Computed values

formula; space group; system; method; remark; result
orthorhombic ReMoNb₂S₈; Pmm2; +1.6% uniaxial deformation along [100]; PBE+D3(BJ); -; "DOS within ~0.4 eV of EF 0.244 states/eV per atom; strain energy 2.561 meV atom⁻¹; axial stress under uniaxial loading (tensile positive) 3.036 GPa"
hexagonal Al₃C₂Si; P6₃/mmc; constrained to the Ti₃C₂Si lattice; r2SCAN; -; DOS within ~0.4 eV of EF 0.350 states/eV per atom
PtNi7Ge2Si6; Pm; -; PBEsol; -; DOS within ~0.4 eV of EF 0.287 states/eV per atom
HfWVC3; P-3m1; -; optB88-vdW; -; DOS within ~0.4 eV of EF 0.439 states/eV per atom
Rh6B2Sn5; P-62m; -0.8% uniaxial strain along [11-20]; PBEsol; -; "DOS within ~0.4 eV of EF 0.308 states/eV per atom; strain energy 0.673 meV atom⁻¹; axial stress under uniaxial loading (tensile positive) -1.620 GPa"
hexagonal MoC; P6₃/mmc; -; WC; -; DOS within ~0.4 eV of EF 0.373 states/eV per atom
monoclinic As₄SeO; Pc; under 4 GPa pressure; LDA; -; DOS within ~0.4 eV of EF 0.302 states/eV per atom
IrNi7Si4; P-3m1; -; WC; -; DOS within ~0.4 eV of EF 0.515 states/eV per atom
SnGeSi4; Cm; +2.4% uniaxial strain along [100], other dimensions held; PBEsol; -; DOS within ~0.4 eV of EF 0.052 states/eV per atom
Ruddlesden–Popper FeSr₂O₃F; -; ISPIN = 1; r2SCAN; doubtful; DOS within ~0.4 eV of EF 0.568 states/eV per atom
triclinic Sb₄O₅S₅; P1̄; -; PBE; -; DOS within ~0.4 eV of EF 0.301 states/eV per atom
monoclinic TiWMoZrO₈; Pm; -; PBEsol; -; "DOS within ~0.4 eV of EF 0.496 states/eV per atom; DOS spin polarization near EF 14.50 %"